First-principles data

Formula; Space group; System; Theory; Remark; Result
LiLu2NbO6; #14; (010) plane strained biaxially by +1.6%, remaining dimensions unchanged; PBEsol; doubtful; direction-averaged hole mass m_h (harmonic mean) 2.242 m₀
BaPtGe2; #166; -; r2SCAN; -; ΔE_f -0.8 eV/atom